Calculated properties

Within r2SCAN meta-GGA, orthorhombic Nb<sub>3</sub>C (Pmmn) is found to have a DOS within ~0.4 eV of E<sub>F</sub> of 0.508 states/eV per atom.

Within HSE06 hybrid DFT, an Al-on-Ge substitution (site 1 of 6) in rhombohedral Ge<sub>3</sub>Si (R3m) (1/24 substitution) is found to have a theoretical max. energy gap near E<sub>F</sub> of 0.804 eV and a theoretical energy of the lowest unoccupied state relative to the highest occupied state of 0.000 eV.

Within BEEF-vdW, the (010) surface of Rh5Al (Cmmm) (11.4 Å film) is found to have a DOS within ~0.2 eV of E<sub>F</sub> of 1.178 states/eV per atom.

The (010) facet of monoclinic AlGa<sub>2</sub>P<sub>3</sub> (Cc) (5.8 Å thin film) was studied in TASK, where its E<sub>vac</sub> − E<sub>VBM</sub> equals 5.73 eV.

Within r2SCAN+rVV10, hexagonal NiZrGe (P6<sub>3</sub>mc) is found to have a volume of 15.7 Å³ per atom.

Within DFT (PBEsol), cubic CuMn<sub>4</sub>S<sub>8</sub> (F-43m) (remark: not the ground state) is found to have a total magnetic moment per atom of 0.38 μ_B/atom.

A Mo-on-Cu substitution in cubic CuBC<sub>4</sub>N<sub>4</sub> (P-43m) (1/4 substitution) was studied in DFT-LDA, where its total spin moment m<sub>s</sub> of the cell equals 1 Bohr magnetons and its max. atomic spin moment m<sub>s</sub> equals 0.358 Bohr magnetons.

Within r2SCAN meta-GGA, PtCo3 (Fmmm) is found to have a longitudinal sound speed in the polycrystalline material of 4.945 km s⁻¹, a transverse sound velocity v<sub>t</sub> of the polycrystalline aggregate of 2.498 km s⁻¹ and a Θ<sub>D</sub> (elastic) of 362.8 K.

Within HSEsol+SOC, a film, in (100) orientation, of Mo<sub>4</sub>W<sub>5</sub> (~9 Å thick, outermost W replaced by Ta) is found to have a theoretical E<sub>g</sub> of 0.00 eV.

Within DFT (PBEsol), a Pd-on-Ru substitution in cubic RuTa<sub>3</sub> (Pm-3n) (1/8 substitution) is found to have a DOS within ~0.4 eV of E<sub>F</sub> of 0.621 states/eV per atom.

Within HSEsol, the (11-20) facet of trigonal ZnHgMg<sub>2</sub>Te<sub>4</sub> (P3m1) (9.0 Å thin film) is found to have an E<sub>vac</sub> − E<sub>VBM</sub> of 5.98 eV.

Within DFT (PBEsol), Ca4Ir4SO13 (P1) (middle pair) (remark: doubtful: the reference from which the result counts may be unsound) is found to have a pair binding energy (negative = bound) of -0.347 eV.